Simulation summary

1. low-density amorphous InGaZnO₄ (5.24 g/cm³), 11 O atoms (those within 4 Å of the defect) at interstitial H (charge -1; as H on metal; nearest metals Zn at 1.7 Å, Zn at 1.8 Å, Ga at 3.3 Å, In at 3.5 Å and In at 3.6 Å): r2SCAN meta-GGA (remark: not checked against measurements; a learned potential made the glass; usually not the lowest form at this charge; includes a lasting rearrangement of the glass; without the cell's charged background, about 0.2 eV higher per unit of positive charge) mean initial-state ΔEB(O 1s) relative to the same atoms with no defect 0.21 eV